ZnSn2O3 (space group Pmn2_1) was studied in r²SCAN+rVV10, where its lattice constant a equals 3.314 Å, its lattice constant b equals 4.681 Å and its lattice constant c equals 14.04 Å.

Within hybrid DFT (HSE06), Os3YB2 (space group P6/mmm) is found to have a density of states within about 0.4 eV of the Fermi level of 0.484 states/eV per atom.

Within SOGGA, a (10-11)-oriented Pt4Rh surface (space group R-3m) (7.1 Å film) (remark: doubtful: it includes the strain energy of another functional's geometry) is found to have a surface energy of 2.5 J/m².

Cr2MgTe4 (space group I4_1/amd) was studied in DFT-PBEsol, where its lattice constant a equals 8.117 Å and its lattice constant c equals 11.45 Å.

AgMg7Si4 (space group P-1) (close pair) was studied in OFR2, where its density of states within about 0.4 eV of the Fermi level equals 0.272 states/eV per atom.

Chromium replacing platinum (CrPt) (4-fold site) in diplatinum silicide (space group P31m) (1 in 18) was studied in DFT (r2SCAN), where its density of states within about 0.4 eV of the Fermi level equals 0.205 states/eV per atom, its spin polarisation near the Fermi level equals 1.70 %, its net spin moment of the cell equals 4.283 μB and its largest spin moment on one atom equals 3.451 μB.

Within hybrid DFT (HSE06), Se substituting for S in KCrS2O8 (space group P-3) (1 in 6) is found to have a lattice constant a of 4.830 Å, a lattice constant c of 8.298 Å, a mean distance from the doped site to its 4 nearest neighbours of 1.633 Å and a change in volume per atom of 1.865 %.

a (110)-oriented Mo4V5 surface (space group I4/mmm) (12.9 Å film) was studied in MACE-MPA-0 (machine-learned potential), where its surface energy equals 2.8 J/m².

a (110)-oriented Cu3Ag surface (space group P4/mmm) (11.4 Å film) was studied in DFT (LDA) (remark: doubtful: it includes the strain energy of another functional's geometry), where its surface energy equals 1.6 J/m².

Within DFT (LDA), Ru2ScGe2 (space group I4/mmm) is found to have a density of states within about 0.4 eV of the Fermi level of 0.557 states/eV per atom.

Potassium replacing strontium (KSr) (12-fold site) in Pt4Sr3Ge2 (space group C2/m) (1 in 9) was studied in hybrid DFT (HSE06), where its density of states within about 0.4 eV of the Fermi level equals 0.348 states/eV per atom.

Zirconium replacing niobium (ZrNb) in Ru3Nb2Ca (space group P4/mmm) (1 in 8) was studied in r²SCAN+rVV10, where its density of states within about 0.4 eV of the Fermi level equals 0.421 states/eV per atom.

Within TM, stillwellite-type lead borophosphate is found to have a computed band gap of 4.4 eV.

Within hybrid DFT (HSE06), antimony replacing bismuth (SbBi) in rhombohedral TaBiBa2O6 (1 in 4) (remark: doubtful: it includes the strain energy of another functional's geometry) is found to have a substitution energy of -0.1 eV.

Within DFT-PBEsol, manganese replacing copper (MnCu) (site 1 of 3) in Sn6Cu5Co (space group R-3) (1 in 20) is found to have a density of states within about 0.4 eV of the Fermi level of 0.465 states/eV per atom and a largest spin moment on one atom of 2.602 μB.

Within hybrid DFT (HSE06), a neutral Pb-on-Te antisite (site 4 of 4) in Pb5SnTe6 (space group P2/m) (24-atom cell) is found to have a computed widest gap near the Fermi level of 0.377 eV and a computed gap between filled and empty levels of 0.000 eV.

Carbon replacing nitrogen (CN) (next to 3 Nb and 3 Zr) in ordered ZrTa0.5Nb1.5N3 (space group Pm) (1 in 12) was studied in DFT-PBEsol (remark: doubtful: it relaxed to a cell whose proportions differ from the given one's by over 8%), where its density of states within about 0.4 eV of the Fermi level equals 0.339 states/eV per atom.

A (110) film of Sc5GeS4 (about 12 Å thick ({210} on the underlying cubic axes), with In for the outermost Sc) was studied in DFT-PBEsol, where its mean distance to the nearest neighbour equals 2.573 Å, its height between the outermost atoms equals 11.68 Å and its distance from a replaced site to the nearest atom of the rest of the film equals 2.850 Å.

Within DFT (r2SCAN), ordered Ta0.625Nb0.375Co (space group Cm) is found to have a density of 12.17 g/cm³, a mean distance to the nearest neighbour of 2.526 Å, a lattice constant a of 9.965 Å, a lattice constant b of 7.864 Å, a lattice constant c of 6.567 Å and a β of the conventional cell of 118.7 °.

a (001)-oriented GaBiO3 surface (space group Pnma) (10.8 Å film) was studied in SCAN+rVV10 (remark: doubtful: the cells may differ in a second way, such as a distortion that only some of them made, so their differences needn't come from the stated change), where its ionization potential equals 5.1 eV.

SnGe5 (space group P2_1) was studied in DFT (r2SCAN), where its computed widest gap near the Fermi level equals 0.450 eV and its computed gap between filled and empty levels equals 0.450 eV.

PdTa5 (space group P4/mmm) was studied in r²SCAN+SOC, where its density of states within about 0.4 eV of the Fermi level equals 0.944 states/eV per atom.

Within HSE03, CaKAs (space group P4/nmm) is found to have a computed smallest direct gap of 2.047 eV.

Tin replacing phosphorus (SnP) in Al3In3PAs5 (space group P1) (1 in 4) was studied in PET-OMAD-S+D3(BJ) (machine-learned potential), where its substitution energy equals 1.7 eV.

Within DFT-PBEsol, tellurium replacing bromine (TeBr) in CuSr2O2Br (space group R-3m) (1 in 4) is found to have a net spin moment of the cell of 1 μB and a largest spin moment on one atom of 0.243 μB.

As substituting for Nb (7-fold site) in Nb5Te4 (space group I4/m) (1 in 15) was studied in hybrid DFT (HSE06) (remark: doubtful: the cells may differ in a second way, such as a distortion that only some of them made, so their differences needn't come from the stated change), where its substitution energy equals 0.8 eV.

The neutral strontium vacancy (VSr) (14-fold site) in Sr5Ge2Sb (space group Fmmm) (32-atom cell, from the pure elements) was studied in hybrid DFT (HSE06) (remark: doubtful: it includes the strain energy of another functional's geometry), where its formation energy equals 0.9 eV.

A neutral arsenic-on-phosphorus antisite (AsP) (next to 4 Al) in ordered Ga0.25Al0.75P0.5As0.5 (space group P3m1) (32-atom cell, from the pure elements) was studied in PET-OMat-S (machine-learned potential), where its formation energy equals 0.3 eV.

a (100)-oriented Ni3Pt surface (space group I4/mmm) (3.6 Å film) was studied in EAM (force field), where its surface energy equals 2.4 J/m².

A (100)-cut slab of CuPd2Ca2 (about 7 Å thick (on the ordered crystal's own axes)) was studied in mBEEF, where its density of states within about 0.2 eV of the Fermi level equals 0.382 states/eV per atom.

The (100) surface of Zn3SSeTe (space group Imm2) (6.1 Å film) was studied in HSE06@PBE, where its electron affinity equals 3.4 eV.

ordered Hf0.8Zr0.2Co (space group P4/mmm) was studied in DFT (r2SCAN) (remark: doubtful), where its density of states within about 0.2 eV of the Fermi level equals 0.460 states/eV per atom and its spin polarisation near the Fermi level equals 68.80 %.